Computed values

| compound | space group | case | functional | remark | result |
|---|---|---|---|---|---|
| LiRhSe2 | P-3m1 | neutral Rh interstitial, 36-atom cell | DFT-PBEsol | doubtful | Im(ñ) at 193 nm 1.700 |
| InTaO4 | I41md | - | DFT (r2SCAN) | doubtful: two programs disagree under PBEsol | Im(ñ) at 193 nm 1.372 |
| Sr2HfZrO6 | P4/m | - | DFT-PBEsol | - | Im(ñ) at 193 nm 1.083; n_avg (long-wavelength limit, mean over directions) 2.136; ne − no 0.018 |
| wurtzite GaN | - | sodium substituting for gallium (NaGa), 1-in-18 replacement | DFT-PBEsol | doubtful | Im(ñ) at 193 nm 1.305 |
| MgCdTe2 | P4/mmm | - | DFT (r2SCAN) | doubtful: two programs disagree under PBEsol | Im(ñ) at 193 nm 2.312 |
| Ag3ScAl2O6 | C2/m | - | DFT-PBEsol | - | Im(ñ) at 193 nm 0.850; n_avg (long-wavelength limit, mean over directions) 2.472 |
| Cd2Hg2Mg3Zn3Se10 | Pm | - | hybrid DFT (HSE06) | doubtful | Im(ñ) at 193 nm 2.002 |